Computed values

Q: What does DFT-HSE06 give for Cu2ZnGeTe4 (I-4) (remark: doubtful)?
A: The theoretical largest gap near EF is 0.781 eV and the theoretical gap between the highest occupied and lowest unoccupied levels is 0.781 eV.

Task: estimate the DFT-PBEsol result for neutral nitrogen at an interstitial site in monoclinic YScHf2P4 (P2/m) (32 atoms per supercell).
Answer: N(E) within ~0.4 eV of EF 0.310 states/eV per atom

Task: estimate the PBEsol+DMFT result for the (110) surface of Mn2Ta2O7 (C2/m) (10.5 Å film) (remark: not the ground state).
Answer: largest lasting magnetic moment of any d shell in the paramagnetic regime 4.855 μ_B and maximum equal-time d-shell moment 4.870 μ_B

Task: estimate the DFT-PBEsol result for CaIrO4 (P21/c).
Answer: bulk elastic modulus 132 GPa

Task: estimate the DFT-HSE06 result for a cadmium-on-thallium substitution (3-fold site) in orthorhombic Tl3NbO4 (Imm2) (1 of 12 replaced).
Answer: theoretical largest gap near EF 1.689 eV, theoretical gap between the highest occupied and lowest unoccupied levels 1.279 eV, total spin moment per cell 1 μ_B and largest atomic spin magnetic moment 0.125 μ_B

Q: What does DFT-r2SCAN give for CaV2B6 (Immm)?
A: The bulk elastic modulus is 208 GPa.

Q: What does DFT-r2SCAN give for rhombohedral La8Sb5S3 (R-3m)?
A: The mean atomic volume is 31.6 Å^3/atom.

Task: estimate the DFT-HSE06 result for orthorhombic ordered Ga0.6Al0.4P0.8Sb0.2 (Imm2) (remark: doubtful).
Answer: hole effective mass mh* harmonically averaged over directions 0.380 m_e